Simulation summary

1. BiY4Te3 in I4/mmm, tetragonal, neutral Y vacancy (next to 1 Bi and 5 Te), supercell of 40 atoms: r2SCAN mean outward NN displacement Δr around the defect -0.045 Å, largest host-atom relaxation distance 0.144 Å
2. Pd2P in P31m, neutral Pd vacancy (4-fold site), 27-atom cell: PBEsol mean outward NN displacement Δr around the defect -0.082 Å, largest host-atom relaxation distance 0.371 Å
3. AlVTa in Imma, orthorhombic, neutral vanadium antisite on the Ta site, supercell of 36 atoms: r2SCAN mean outward NN displacement Δr around the defect -0.013 Å, largest host-atom relaxation distance 0.023 Å
4. AlCuIrZr in F-43m, cubic, neutral Al antisite on the Zr site, supercell of 32 atoms: r2SCAN mean outward NN displacement Δr around the defect -0.168 Å, largest host-atom relaxation distance 0.277 Å
5. Au5Ag2In6Sb2 in P1, neutral Sb vacancy (10-fold site), 30-atom cell: PBEsol mean outward NN displacement Δr around the defect -0.057 Å, largest host-atom relaxation distance 0.377 Å
6. Co8Ti in I4/mmm, tetragonal, neutral Co vacancy (next to 11 Co and 1 Ti), supercell of 27 atoms: r2SCAN (remark: doubtful) mean outward NN displacement Δr around the defect -0.027 Å, largest host-atom relaxation distance 0.207 Å
7. BiSn5Cu4Au2 in P3m1, trigonal, neutral Sn vacancy (site 3 of 5), supercell of 36 atoms: r2SCAN mean outward NN displacement Δr around the defect 0.001 Å, largest host-atom relaxation distance 0.084 Å
8. Al2Au4ScCa in R-3m, rhombohedral, neutral Au vacancy (10-fold site), supercell of 32 atoms: r2SCAN mean outward NN displacement Δr around the defect -0.049 Å, largest host-atom relaxation distance 0.257 Å
9. Al11RhCa in P-1, triclinic, neutral Al vacancy (next to 8 Al and 2 Rh), supercell of 26 atoms: r2SCAN mean outward NN displacement Δr around the defect -0.076 Å, largest host-atom relaxation distance 0.194 Å
10. HgCd6S5Se2 in R3m, rhombohedral, neutral Se vacancy (next to 1 Cd and 3 Hg), supercell of 42 atoms: HSE06 mean outward NN displacement Δr around the defect -0.205 Å, largest host-atom relaxation distance 0.802 Å
11. Ga3Y5 in C2/m, monoclinic, neutral Y vacancy (site 3 of 4), supercell of 32 atoms: r2SCAN mean outward NN displacement Δr around the defect 0.143 Å, largest host-atom relaxation distance 0.276 Å
12. PdCo4Ti5 in P4/mmm, tetragonal, neutral Co vacancy (site 1 of 2), supercell of 40 atoms: PBEsol mean outward NN displacement Δr around the defect -0.067 Å, largest host-atom relaxation distance 0.193 Å
13. W2NbTaS8 in P-6m2, hexagonal, neutral W vacancy, supercell of 48 atoms: r²SCAN+D3(BJ) mean outward NN displacement Δr around the defect 0.055 Å, largest host-atom relaxation distance 0.106 Å
14. Ga3In2P3Sb2 in Cm, monoclinic, neutral P vacancy (next to 4 Ga), supercell of 30 atoms: r2SCAN mean outward NN displacement Δr around the defect -0.544 Å, largest host-atom relaxation distance 2.211 Å
15. Hf4C2SiGe in P-6m2, hexagonal, neutral Si vacancy, supercell of 32 atoms: r2SCAN mean outward NN displacement Δr around the defect -0.021 Å, largest host-atom relaxation distance 0.112 Å
16. Sc2GaAlN4 in Pm, neutral Sc vacancy (site 1 of 2), 32-atom cell: r2SCAN mean outward NN displacement Δr around the defect 0.237 Å, largest host-atom relaxation distance 0.294 Å